First-principles data

Within r2SCAN, Ga [Cmcm] is found to have an E_f of 0.08 eV atom⁻¹.

Within r2SCAN, Ba2Ag3Ge5 (barium silver germanide) [P42/mcm] is found to have a volumetric mass density of 6.91 g/cm3, a crystal binding energy relative to isolated atoms of 3.54 eV atom⁻¹ and an electronic density of states at the Fermi level N(E_F) of 0.335 per eV per atom.

Sr5Ag6Te2 (strontium silver telluride) [R-3m] was studied in r2SCAN+rVV10, where its maximum directional plasma frequency ω_p,max equals 4.48 eV and its plasma frequency anisotropy (ω_p,max − ω_p,min) equals 3.95 eV.

Within r2SCAN, RbZnH3 (rubidium zinc hydride) [R3m] is found to have a volumetric mass density of 2.93 g/cm3 and a crystal binding energy relative to isolated atoms of 1.98 eV atom⁻¹.